Simulation summary

TiRuCoGe in F-43m, (110) surface, 4.2-Å-thick slab by PBEsol → WF 4.37 eV
MgSc2Ir in Fm-3m, (110) surface, 11.7-Å-thick slab by BLYP → WF 3.05 eV
Rh2Pt in I4/mmm, (001) surface, 11.5-Å-thick slab by HSE12 → WF 5.32 eV
Ti3Ir2CuGaAl2 in Amm2, (010) surface, 18.6-Å-thick slab by LDA → WF 4.60 eV